{"formula": "LaAg3Ga3", "sg": "P21/m", "xc": "DFT (r2SCAN)", "partial DOS of La 5d states at EF per eV and La atom": 0.75, "partial DOS of La 4f states at EF per eV and La atom": 0.095, "partial DOS of Ag 4d states at EF per eV and Ag atom": 0.062, "partial DOS of Ga 4s states at EF per eV and Ga atom": 0.039, "partial DOS of Ga 4p states at EF per eV and Ga atom": 0.39}
{"formula": "PdPtZn2", "sg": "P4/mmm", "xc": "DFT (r2SCAN)", "R(450 nm) [%]": 50, "R(550 nm) [%]": 57, "R(633 nm) [%]": 60, "R(650 nm) [%]": 61}